formula	symmetry	system	method	remark	result
Ru(0001) surface with a 1/4 ML p(2×2) oxygen adlayer in hcp hollow sites	-	surface O atom (bonded to 3 Ru, and to Ga of the adsorbate; 0.1 Å above the adsorbate-free surface's top heavy atom) beside intact adsorbed GaCl3, θ = 0.99 nm⁻²	RPBE ΔSCF on r²SCAN+rVV10 geometries	its lab check passed, but had no case like this; at best metastable, as a reacted form is lower	E$_B$(O 1s) (E$_F$ = 0, calibrated to one experimental line) 530.82 eV
dissociation of adsorbed CH$_3$C(CH$_3$)NCCH$_3$ into adsorbed CH$_3$C(CH$_3$)N and CH$_3$C on the Al-terminated NiAl(100) surface	-	-	harmonic transition-state theory on r²SCAN+rVV10//rev-vdW-DF2	the same calculation in rev-vdW-DF2 missed its lab check on barriers; a structure isn't fully relaxed	log10 of the rate constant of the forward reaction in s⁻¹ at 200 °C 9.0; log10 of the rate constant of the forward reaction in s⁻¹ at 300 °C 10.0; log10 of the rate constant of the forward reaction in s⁻¹ at 400 °C 10.7; base-10 logarithm of the per-site reverse rate constant in s⁻¹ at 300 °C and unit coverages -2.6
NiSi2	Fm-3m	Ga on Ni's site, rich limits set by the pure elements or spontaneous vacancies, ignoring other compounds	optB86b-vdW on r²SCAN geometries	not checked against measurements	solution energy of Ga under Ni-rich conditions, relative to bulk Ga 3.24 eV; solution energy of Ga under Si-rich conditions, relative to bulk Ga 2.26 eV
La$_2$Hf$_2$O$_7$ with an amorphous structure	-	reaction La-O + NH3 → La-NH2 + H-O of one molecule with one La-O bond, at a representative 2.55 Å La–O bond, with the attacked La coordinated by 8 O, and the leaving O by 1 Hf and 3 La at 101°, 111° and 115° to that bond	PBE0-D3(BJ) on r²SCAN+rVV10 geometries	a learned potential made the glass; the attacked bond doesn't fully break	calculated Γ-point electronic gap of the cell in the reaction's final state 5.82 eV